First-principles data

With r2SCAN, we obtain for the SrMgAg2Ga2 (10-10) surface (P-3m1, No. 164) (film thickness 11.6 Å) a surface energy σ of 1.1 J m-2.
Calculations on the (100) surface of Ag5Sn (Cmmm) (4.2 Å film) with PBEsol yield a surface energy σ of 1.0 J m-2.